a-HfO₂ (6.7 F/nm²), surface Hf atom (bonded to 3 O and 3 F, and to Cl of the adsorbate; 2.7 Å below the adsorbate-free surface's top heavy atom) beside intact adsorbed TaCl5, adsorbate coverage of 0.84 per nm²
functional: r2SCAN ΔSCF on r2SCAN+rVV10 geometries
remark: its lab check passed, but had no case like this; one small patch, and a learned potential made the glass; the surface is metastable, as it has a lower form; less sure for a transition metal in a compound
E_B(Hf 4f7/2) − E_B(substrate Hf 4f7/2): 0.74 eV
initial-state Hf 4f7/2 chemical shift referenced to the substrate signal: 0.61 eV
relaxation contribution to the Hf 4f7/2 chemical shift with respect to the substrate peak: 0.13 eV